Calculated properties

When monoclinic GdY$_{15}$O$_{24}$ [C2, no. 5] is calculated with r2SCAN shifted to the HSE06 gap, the refractive index in the long-wavelength limit is 1.89, the clamped-ion dielectric permittivity ε(∞) is 3.57, the index of refraction n for 589 nm light is 1.92, the birefringence in the long-wavelength limit is 0.000, the birefringence value (Δn) at λ = 589 nm is 0.000 and the constringence is 44.

We ran r2SCAN+rVV10 shifted to the HSE06 gap on Y2SiI2 [P-3m1] and found that its refractive index in the long-wavelength limit is 3.40, its clamped-ion dielectric permittivity ε(∞) is 11.5, its index of refraction n for 589 nm light is 2.28, its birefringence in the long-wavelength limit is 0.884, its birefringence value (Δn) at λ = 589 nm is 1.406 and its E$_{onset}$ (direct absorption, α = 1/μm) is 0.88 eV.

We ran r2SCAN+rVV10 shifted to the HSE06 gap on trigonal Li$_{2}$PuI$_{6}$ [P-31m, no. 162] and found that its refractive index in the long-wavelength limit is 2.28, its clamped-ion dielectric permittivity ε(∞) is 5.22, its index of refraction n for 589 nm light is 2.08, its birefringence in the long-wavelength limit is 0.135, its birefringence value (Δn) at λ = 589 nm is 0.264 and its E$_{onset}$ (direct absorption, α = 1/μm) is 1.45 eV.

We ran r2SCAN+rVV10 shifted to the HSE06 gap on Ba2CeS4 [Pbam] and found that its refractive index in the long-wavelength limit is 2.33, its clamped-ion dielectric permittivity ε(∞) is 5.42, its index of refraction n for 589 nm light is 2.55, its birefringence in the long-wavelength limit is 0.076, its birefringence value (Δn) at λ = 589 nm is 0.146 and its E$_{onset}$ (direct absorption, α = 1/μm) is 2.51 eV.

When trigonal C$_{4}$H$_{8}$CdF$_{4}$MoN$_{2}$O$_{4}$ [P3$_{2}$21, no. 154] is calculated with r2SCAN+rVV10 shifted to the HSE06 gap, the refractive index in the long-wavelength limit is 1.70, the clamped-ion dielectric permittivity ε(∞) is 2.90, the index of refraction n for 589 nm light is 1.73, the birefringence in the long-wavelength limit is 0.035, the birefringence value (Δn) at λ = 589 nm is 0.035 and the constringence is 32.

We ran r2SCAN+rVV10 shifted to the HSE06 gap on monoclinic C$_{13}$H$_{18}$N$_{2}$O [P2$_{1}$, no. 4] and found that its refractive index in the long-wavelength limit is 1.67, its clamped-ion dielectric permittivity ε(∞) is 2.78, its index of refraction n for 589 nm light is 1.70, its birefringence in the long-wavelength limit is 0.107, its birefringence value (Δn) at λ = 589 nm is 0.119 and its constringence is 35.

We ran r2SCAN+rVV10 shifted to the HSE06 gap on Mn2Ga2Se5 [P-3m1] and found that its refractive index in the long-wavelength limit is 2.77, its clamped-ion dielectric permittivity ε(∞) is 7.65, its index of refraction n for 589 nm light is 3.08, its birefringence in the long-wavelength limit is 0.196, its birefringence value (Δn) at λ = 589 nm is 0.453 and its E$_{onset}$ (direct absorption, α = 1/μm) is 1.63 eV.

We ran r2SCAN+rVV10 shifted to the HSE06 gap on trigonal Nb$_{3}$SI$_{4}$Br$_{3}$ [P3m1, no. 156] and found that its refractive index in the long-wavelength limit is 2.81, its clamped-ion dielectric permittivity ε(∞) is 7.87, its index of refraction n for 589 nm light is 2.81, its birefringence in the long-wavelength limit is 0.446, its birefringence value (Δn) at λ = 589 nm is 0.127 and its E$_{onset}$ (direct absorption, α = 1/μm) is 1.52 eV.